Simulation summary

DFT-HSE06 gives NiIrCl6 (P-31c) a calculated minimum direct band gap of 0.69 eV.
GW (G0W0@r²SCAN) predicts that α-VO(SO₄) has a calculated minimum direct band gap of 3.62 eV, a calculated Eg^SOC of 3.55 eV, a separation of the spin-resolved valence band edges Ev↑ and Ev↓ of 2.29 eV, an energy separation between the spin-up and spin-down conduction band minima of 0.61 eV, a VBM quasiparticle weight Z of 0.74 and a QP weight at the CBM of 0.75.